Calculated properties

Formula  System  Theory  Remark  Result
Si substituting for Ru at the Σ5 (210)[001] symmetric tilt grain boundary in CsCl-type RuAl  2.51 solute atoms per nm²  r²SCAN + Landauer transport  this method missed its lab check on pure metals' clean boundaries; the solute changed the boundary's structure; may not be converged  solute contribution to the specific grain boundary resistance 0.69 fΩ m²; specific resistance 2.50 fΩ m²; mean electron reflection probability 77.0 %; Landauer conductance divided by cross-sectional area 0.3083 ×10¹⁵ S/m²
H at the asymmetric 35.4° grain boundary (1 -4 1)/(-11 -4 5) (Σ27) in L12 Al3Sc  most stable arrangement found, 1.88 solute atoms per nm²  PBEsol + Landauer transport  the same calculation in r2SCAN missed its lab check on pure metals' clean boundaries  solute contribution to the specific grain boundary resistance -0.016 fΩ m²; specific resistance 1.73 fΩ m²; electron reflection coefficient R (mean), (1 -4 1) side incidence 50.3 %; electron reflection coefficient R (mean), (-11 -4 5) side incidence 49.3 %; Landauer conductance divided by cross-sectional area 0.2881 ×10¹⁵ S/m²
N in bcc Mo (at the Σ13 (510)[001] STGB)  interstitial site, solute coverage 1.32 atoms/nm²  PBEsol + Landauer transport  the same calculation in r2SCAN missed its lab check on pure metals' clean boundaries; may not be converged  solute contribution to the specific grain boundary resistance 0.062 fΩ m²; specific resistance 0.623 fΩ m²; mean electron reflection probability 44.2 %; Landauer conductance divided by cross-sectional area 0.7096 ×10¹⁵ S/m²
Ta segregated to the Σ7 (21-30)[0001] symmetric tilt GB in hexagonal close-packed Ru  taking the place of ruthenium atoms, 3.28 solute atoms per square nanometre  LAK + Landauer transport  the same calculation in r2SCAN missed its lab check on pure metals' clean boundaries; may not be converged  solute contribution to the specific grain boundary resistance 0.102 fΩ m²; specific resistance 0.680 fΩ m²; mean electron reflection probability 49.9 %; Landauer conductance divided by cross-sectional area 0.7342 ×10¹⁵ S/m²
O at the Σ17 (410)[001] symmetric tilt grain boundary in fcc Cu  interstitial site, solute coverage 3.79 atoms/nm²  r²SCAN + Landauer transport  this method missed its lab check on pure metals' clean boundaries; may not be converged  solute contribution to the specific grain boundary resistance 0.537 fΩ m²; specific resistance 0.666 fΩ m²; mean electron reflection probability 43.1 %; Landauer conductance divided by cross-sectional area 0.6467 ×10¹⁵ S/m²
Ag substituting for Al at the Σ3 (112)[1-10] symmetric tilt grain boundary in CsCl-type NiAl  with 2.49 solute atoms per square nanometre  r²SCAN + Landauer transport  this method missed its lab check on pure metals' clean boundaries; may not be converged  solute contribution to the specific grain boundary resistance 0.043 fΩ m²; specific resistance 0.334 fΩ m²; mean electron reflection probability 25.9 %; Landauer conductance divided by cross-sectional area 0.7758 ×10¹⁵ S/m²
Si substituting for Ti at the (101) twin boundary in C54 TiSi2  2.49 solute atoms per nm², with a the shortest axis and c the longest  PBEsol + Landauer transport  the same calculation in r2SCAN missed its lab check on pure metals' clean boundaries; may not be converged  solute contribution to the specific grain boundary resistance 0.354 fΩ m²; specific resistance 1.32 fΩ m²; mean electron reflection probability 46.0 %; Landauer conductance divided by cross-sectional area 0.3474 ×10¹⁵ S/m²
C at the asymmetric 52.2° grain boundary (3 -4 0)/(2 -11 10) (Σ75) in fcc Ir  most stable arrangement found, 1.8 solute atoms per nm²  PBEsol + Landauer transport  the same calculation in r2SCAN missed its lab check on pure metals' clean boundaries  solute contribution to the specific grain boundary resistance 0.026 fΩ m²; specific resistance 0.599 fΩ m²; electron reflection coefficient R (mean), (3 -4 0) side incidence 55.4 %; electron reflection coefficient R (mean), (2 -11 10) side incidence 54.7 %; Landauer conductance divided by cross-sectional area 0.9192 ×10¹⁵ S/m²
MnP-type NiSi (111) twin boundary with S in place of Ni  with 0.88 solute atoms per square nanometre  LAK + Landauer transport  the same calculation in r2SCAN missed its lab check on pure metals' clean boundaries; may not be converged  solute contribution to the specific grain boundary resistance -0.040 fΩ m²; specific resistance 1.58 fΩ m²; mean electron reflection probability 49.0 %; Landauer conductance divided by cross-sectional area 0.3095 ×10¹⁵ S/m²
F-decorated Σ11 (113)[1-10] STGB of FCC Rh  taking the place of rhodium atoms, 8.35 solute atoms per square nanometre  LAK + Landauer transport  the same calculation in r2SCAN missed its lab check on pure metals' clean boundaries; the solute changed the boundary's structure  solute contribution to the specific grain boundary resistance 0.447 fΩ m²; specific resistance 0.633 fΩ m²; mean electron reflection probability 60.2 %; Landauer conductance divided by cross-sectional area 0.9500 ×10¹⁵ S/m²
C11b MoSi2 (112)[1-10] symmetric tilt GB with B on Si sites  with 1.22 solute atoms per square nanometre  PBEsol + Landauer transport  the same calculation in r2SCAN missed its lab check on pure metals' clean boundaries; may not be converged; sensitive to the cell, as the crystal has few channels  solute contribution to the specific grain boundary resistance 3.5 fΩ m²; specific resistance 17.2 fΩ m²; mean electron reflection probability 71.3 %; Landauer conductance divided by cross-sectional area 0.04145 ×10¹⁵ S/m²
asymmetric (-5 -3 4)/(-3 2 1) boundary between θ-CuAl2 grains misoriented by 31° with oxygen in interstitial boundary sites  MLIP stability rank 80/88 (rank 1 most stable), solute coverage 0.91 atoms/nm²  PBEsol + Landauer transport  the same calculation in r2SCAN missed its lab check on pure metals' clean boundaries  solute contribution to the specific grain boundary resistance 0.068 fΩ m²; specific resistance 1.00 fΩ m²; electron reflection coefficient R (mean), (-5 -3 4) side incidence 50.3 %; electron reflection coefficient R (mean), (-3 2 1) side incidence 48.7 %; Landauer conductance divided by cross-sectional area 0.4948 ×10¹⁵ S/m²
interstitial B at the Σ11 (113)[1-10] symmetric tilt grain boundary in fluorite CoSi2  with 1.07 solute atoms per square nanometre  PBEsol + Landauer transport  the same calculation in r2SCAN missed its lab check on pure metals' clean boundaries; may not be converged  solute contribution to the specific grain boundary resistance 0.37 fΩ m²; specific resistance 2.24 fΩ m²; mean electron reflection probability 64.5 %; Landauer conductance divided by cross-sectional area 0.2877 ×10¹⁵ S/m²